First-principles data

At the rev-vdW-DF2 level, Ti(NH<sub>2</sub>)F<sub>4</sub>* on N/Ti-terminated TiN(100) shows a minimum adsorbate–surface Ti–N distance of 2.12 Å, a shortest bond from adsorbate Ti to surface Ti of 3.08 Å, a minimum adsorbate–surface F–Ti distance of 2.04 Å, a minimum adsorbate–surface N–Ti distance of 2.15 Å, a maximum Ti-F bond length within the adsorbate of 2.00 Å and a Ti–N bond distance in the adsorbate of 2.06 Å.